Sn2S2SeTe (P3m1, #156), +2% biaxial strain in the (0001) plane, other dimensions held
functional: PBE+D3
density of states N(E) averaged over approximately E_F ± 0.2 eV: 0.229 states/eV per atom
strain energy per atom: 7.252 meV/atom
average in-plane normal stress (+ tensile, − compressive): 2.140 GPa

W4MoN5 (Cm, #8), +2% uniaxial strain along [100], other dimensions held
functional: DFT-PBE
density of states N(E) averaged over approximately E_F ± 0.2 eV: 0.557 states/eV per atom
strain energy per atom: 7.381 meV/atom
σ (uniaxial, tension positive): 11.42 GPa

Cu2S (I4_1/amd, #141)
functional: DFT-PBEsol
density of states N(E) averaged over approximately E_F ± 0.2 eV: 0.062 states/eV per atom

HfC (P3m1, #156)
functional: r2SCAN+rVV10
density of states N(E) averaged over approximately E_F ± 0.2 eV: 0.316 states/eV per atom

TiSi (Cmmm, #65)
functional: DFT (LDA)
density of states N(E) averaged over approximately E_F ± 0.2 eV: 0.521 states/eV per atom

ScBiFe2O6 (R3, #146)
functional: DFT-PBE
density of states N(E) averaged over approximately E_F ± 0.2 eV: 0.515 states/eV per atom
spin polarization near the Fermi level: -99.99 %
maximum local spin moment: 3.586 μB

ZrNb3 (P2/m)
functional: RPBE
density of states N(E) averaged over approximately E_F ± 0.2 eV: 1.520 states/eV per atom
⟨v_F⟩: 3.502 10⁵ m/s

C16 Zr2Ni, +1.6% biaxial strain in the (001) plane, other dimensions held
functional: TPSS
density of states N(E) averaged over approximately E_F ± 0.2 eV: 1.145 states/eV per atom